At the GGA-PBEsol level, TaTi3Mn8Al4 (space group Pm-3m) shows an excess enthalpy over a mechanical mixture of Fm-3m TiMn2Al and Fm-3m TaMn2Al of -0.087 meV/atom.
At the SevenNet-0 (machine-learned potential) level, TaTiMn4Al2 (space group P4/mmm) shows an excess enthalpy over a mechanical mixture of Fm-3m TiMn2Al and Fm-3m TaMn2Al of -17.28 meV/atom.